DFT (r2SCAN) gives interstitial Ge in wurtzite AlN (space group P63mc) (in the lowest form on its migration path) (remark: a rival form or path lies close; not checked against measurements) a relaxation volume (charge 0) of 23.6 Å³. DFT (r2SCAN) gives a Va_O-Va_O pair in baddeleyite (zirconium(IV) oxide) (ground-state structure at each charge state q) (remark: not checked against measurements) a relaxation volume (charge 0) of -1.7 Å³, a slope of the formation energy with tensile biaxial strain in the (001) plane (charge 0) of -37 meV/% and a slope of the formation energy with tensile strain under uniaxial stress along [100] (charge 0) of -1 meV/%. DD-r2SCAN gives a Mg_Al center in theta-aluminum(III) oxide (ground-state structure at each charge state q) (remark: not checked against measurements) a relaxation volume (charge 0) of 6.1 Å³. hybrid DFT (HSE06) gives a H_i-N_P pair in zincblende gallium monophosphide (ground-state structure at each charge state q) (remark: not checked against measurements) a relaxation volume (charge +1, Fermi level at the valence band top) of -4.8 Å³, a relaxation volume (charge +1, Fermi level at the conduction band bottom) of -8.0 Å³, a slope of the formation energy with tensile biaxial strain in the (001) plane (charge +1, Fermi level at the valence band top) of 30 meV/%, a slope of the formation energy with tensile strain under uniaxial stress along [110] (charge +1, Fermi level at the valence band top, minimum over orientations) of -24 meV/% and a slope of the formation energy with tensile strain under uniaxial stress along [110] (charge +1, Fermi level at the valence band top, maximum over orientations) of 53 meV/%. hybrid DFT (HSE06) gives a Ru_i center in o-hafnium(IV) oxide (space group Pca21) (at the lowest point of the migration energy curve) (remark: a rival form or path lies close; not checked against measurements) a relaxation volume (charge +1, Fermi level at the valence band top) of 17.4 Å³ and a relaxation volume (charge +1, Fermi level at the conduction band bottom) of 18.8 Å³. DD-r2SCAN predicts that an O_C-O_C pair in 4H-carborundum (ground-state structure at each charge state q) (remark: not checked against measurements) has a relaxation volume (charge +2, Fermi level at the valence band top) of 1.1 Å³, a relaxation volume (charge +2, Fermi level at the conduction band bottom) of 2.0 Å³, a slope of the formation energy with tensile biaxial strain in the (001) plane (charge +2, Fermi level at the valence band top) of -142 meV/%, a slope of the formation energy with tensile strain under uniaxial stress along [100] (charge +2, Fermi level at the valence band top, minimum over orientations) of -234 meV/% and a slope of the formation energy with tensile strain under uniaxial stress along [100] (charge +2, Fermi level at the valence band top, maximum over orientations) of 83 meV/%. DFT (r2SCAN) gives a Ga_Si center in cobalt monosilicide (CoSi) (space group P213) a relaxation volume (216-site supercell) of 3.1 Å³, a distance from the defect atom to the nearest Co atom of 2.36 Å and a Bader charge of the Ga defect atom of 0.43 e. DD-r2SCAN gives a H_i-H_i pair in cubic scandium sesquioxide (space group Ia-3) (ground-state structure at each charge state q) (remark: not checked against measurements) a relaxation volume (charge 0) of 4.1 Å³, a slope of the formation energy with tensile biaxial strain in the (001) plane (charge 0, minimum over orientations) of -63 meV/%, a slope of the formation energy with tensile biaxial strain in the (001) plane (charge 0, maximum over orientations) of -42 meV/%, a slope of the formation energy with tensile strain under uniaxial stress along [110] (charge 0, minimum over orientations) of -34 meV/% and a slope of the formation energy with tensile strain under uniaxial stress along [110] (charge 0, maximum over orientations) of 2 meV/%. hybrid DFT (HSE06) gives a S_O center in hafnium zirconate (HfZrO4) (space group Pc) (ordered alloy, lowest-energy configuration for each charge state) (remark: not checked against measurements) a relaxation volume (charge +2, Fermi level at the valence band top) of 14.1 Å³, a relaxation volume (charge +2, Fermi level at the conduction band bottom) of 17.6 Å³, a slope of the formation energy with tensile biaxial strain in the (001) plane (charge +2, Fermi level at the valence band top) of -241 meV/% and a slope of the formation energy with tensile strain under uniaxial stress along [100] (charge +2, Fermi level at the valence band top) of -74 meV/%. hybrid DFT (HSE06) gives a S_i center in beta-trisilicon tetranitride (space group P63/m) (at the lowest point of the migration energy curve) (remark: a rival form or path lies close; not checked against measurements) a relaxation volume (charge -2, Fermi level at the valence band top) of 2.8 Å³ and a relaxation volume (charge -2, Fermi level at the conduction band bottom) of -1.7 Å³. r2SCAN (VASP) predicts that substitutional Ta on the Ru site at the (111) intrinsic stacking fault in elemental ruthenium (Ru) (space group Fm-3m) has a relaxation volume (far from the fault) of 4.3 Å³. DD-r2SCAN gives a Cu_Ti center in anatase (titanium(IV) oxide) (ground-state structure at each charge state q) (remark: not checked against measurements) a relaxation volume (charge -2, Fermi level at the valence band top) of 2.8 Å³ and a relaxation volume (charge -2, Fermi level at the conduction band bottom) of 3.3 Å³.